Simulation summary

* Mg2La3Ga9 (C2/m): AM05 density of states N(E) averaged over approximately EF ± 0.4 eV 0.373 states/eV per atom
* InCr₃VTe₈ (R3m, no. 160), neutral Cr on the Te site (Cr_Te) (next to 3 Cr and 1 In), 26 atoms/cell: r²SCAN density of states N(E) averaged over approximately EF ± 0.4 eV 0.362 states/eV per atom, spin polarisation of the electronic states near the Fermi level 81.34 %, net spin magnetisation per cell 26 μB, highest spin moment of any atom 4.242 μB
* Mo₃ReS₆Te₂ (P1, no. 1), Cl substituting for S (ClS) (site 6 of 6), on 1 of 12 sublattice sites: r²SCAN+D3(BJ) density of states N(E) averaged over approximately EF ± 0.4 eV 0.212 states/eV per atom
* Ca₅Sn₃H (Fmmm, no. 69): PBEsol density of states N(E) averaged over approximately EF ± 0.4 eV 0.471 states/eV per atom
* PtCu3 (Pm-3m), Sn substituting for Pt, 1 in 8: optB86b-vdW density of states N(E) averaged over approximately EF ± 0.4 eV 0.300 states/eV per atom
* SrCa2Cu2 (P4/mbm), Y substituting for Sr, 1 in 6: r²SCAN density of states N(E) averaged over approximately EF ± 0.4 eV 0.675 states/eV per atom
* MnCoAl₂ (Fm-3m, no. 225), neutral Co vacancy (VCo), 32 atoms/cell: PBEsol density of states N(E) averaged over approximately EF ± 0.4 eV 1.063 states/eV per atom, spin polarisation of the electronic states near the Fermi level -66.41 %, net spin magnetisation per cell 13.26 μB, highest spin moment of any atom 1.615 μB
* La₃Ru (Pnma, no. 62), Zr substituting for La (ZrLa) (site 1 of 2), doped with 4.17% zirconium: HISS density of states N(E) averaged over approximately EF ± 0.4 eV 0.815 states/eV per atom
* RuNi4Al5 (P4/mmm), Ga substituting for Al (site 3 of 3), 1 in 20: HSE12s density of states N(E) averaged over approximately EF ± 0.4 eV 0.293 states/eV per atom
* Pt₅SnSb (P4/mmm, no. 123), Cd substituting for Sb (CdSb), on 1 of 4 sublattice sites: PBEsol density of states N(E) averaged over approximately EF ± 0.4 eV 0.295 states/eV per atom
* MnRu3Ir2 (P2/m): TASK density of states N(E) averaged over approximately EF ± 0.4 eV 0.840 states/eV per atom, spin polarisation of the electronic states near the Fermi level 14.05 %, highest spin moment of any atom 3.608 μB
* FeIr₂ (P2₁/m, no. 11): HSE12 density of states N(E) averaged over approximately EF ± 0.4 eV 0.514 states/eV per atom, spin polarisation of the electronic states near the Fermi level -2.46 %, highest spin moment of any atom 3.585 μB
* V₁₁Ir (Immm, no. 71): OFR2 density of states N(E) averaged over approximately EF ± 0.4 eV 1.260 states/eV per atom
* Ta2Al (I41/amd), W substituting for Ta (next to 6 Al and 6 Ta), 1 in 16: rev-vdW-DF2 density of states N(E) averaged over approximately EF ± 0.4 eV 0.560 states/eV per atom
* BaIrO₃ (P6₃mc, no. 186): LDA density of states N(E) averaged over approximately EF ± 0.4 eV 0.456 states/eV per atom
* Ca₃Cu₂O₅ (Immm, no. 71), neutral Cu vacancy (VCu), 50 atoms/cell: AM05 density of states N(E) averaged over approximately EF ± 0.4 eV 0.179 states/eV per atom
* TiTaW₂ (F-43m, no. 216): r²SCAN density of states N(E) averaged over approximately EF ± 0.4 eV 1.051 states/eV per atom
* SrLaRu2Si2 (P4mm), neutral Ru vacancy, 24-atom cell: rSCAN density of states N(E) averaged over approximately EF ± 0.4 eV 0.634 states/eV per atom
* Ba₈AuN₂ (P-1, no. 2), O substituting for N (ON), on 1 of 6 sublattice sites: AM05 density of states N(E) averaged over approximately EF ± 0.4 eV 0.606 states/eV per atom
* Hf₅Ga₂Sb (Fmmm, no. 69), As substituting for Sb (AsSb), on 1 of 4 sublattice sites: HSE06 density of states N(E) averaged over approximately EF ± 0.4 eV 0.754 states/eV per atom
* Ru8GeSi7 (P4/mmm), neutral Si vacancy (site 5 of 5), 32-atom cell: PBEsol density of states N(E) averaged over approximately EF ± 0.4 eV 0.301 states/eV per atom
* WMo₂CrN₄ (P-6m2, no. 187), O substituting for N (ON) (next to 3 Mo and 3 W), on 1 of 16 sublattice sites: N12 density of states N(E) averaged over approximately EF ± 0.4 eV 0.604 states/eV per atom
* Y₃GeC (Cmcm, no. 63), (100) face, thickness t = 3.7 Å: LDA density of states N(E) averaged over approximately EF ± 0.4 eV 0.898 states/eV per atom
* VSe2 (P63/mmc), neutral Se vacancy (site 2 of 2), 36-atom cell: rVV10 density of states N(E) averaged over approximately EF ± 0.4 eV 0.642 states/eV per atom, spin polarisation of the electronic states near the Fermi level 6.70 %, net spin magnetisation per cell 8.77 μB, highest spin moment of any atom 0.904 μB